Computed values

Calculations on GaFe6V [P4/mmm] with r2SCAN+rVV10 (remark: doubtful) yield a near-Fermi-level density of states (DOS, window half-width ≈ 0.4 eV) of 0.600 states/eV per atom, a spin polarization P close to the Fermi level of -25.57 % and a maximum local spin moment of 2.704 Bohr magnetons.

With r2SCAN+rVV10, we obtain for neutral Fe_Al in AlFeRu2 [P4/mmm] (32-atom cell, from the pure elements) a formation energy of 1.69 eV.

With HISS, we obtain for ScAcTeO6(11-20) [P312] (10.7 Å film) a calculated E_gap of 4.95 eV.

With HSEsol, we obtain for the (11-20) surface of MgZn2SSe2 [P3m1] (4.0 Å film) an ionization potential of 6.67 eV.

With DFT (r2SCAN), we obtain for Zr_Hf in V2TaHfGe2 [P4mm] (1 in 4) a unit cell dimension a of 3.632 angstrom, a unit-cell parameter c of 7.181 angstrom, an average distance from the dopant site to its 5 nearest neighbors of 2.707 angstrom and a relative variation of the volume per atom of 0.330 %.

With DFT (LDA), we obtain for a neutral H interstitial in Zr6VSb2 [P31m] (27-atom cell) a near-Fermi-level density of states (DOS, window half-width ≈ 0.4 eV) of 0.876 states/eV per atom.

With hybrid DFT (HSE06), we obtain for Zn2NiFe(110) [P4/mmm] (5.5 Å film) an E_vac − EF of 4.29 eV.

Calculations on the (11-20) surface of Al5P2AsSb2 [R3m] (6.1 Å film) with GAM yield an E_vac − E_CBM of 4.66 eV.

With DFT (r2SCAN), we obtain for Mg2Zr4In9Pb [P1] (far pair) a minimum Pb–Pb separation of 5.248 angstrom.

Calculations on neutral Te_S (site 2 of 3) in ordered Cd0.5Hg0.5S0.75Te0.25 [Pm] (32-atom cell, from the pure elements) with DFT (PBEsol) yield a formation energy of 0.44 eV.

Calculations on Ca2AsH [P4/nmm] with SCAN+rVV10 (remark: doubtful: it includes the strain energy of another functional's geometry) yield a formation energy from the elements of -1.10 eV atom⁻¹.

Calculations on an atomically thin sheet of InSeF [C2/m] (1 layer) with DFT (LDA) yield a calculated Eg^dir of 1.802 eV.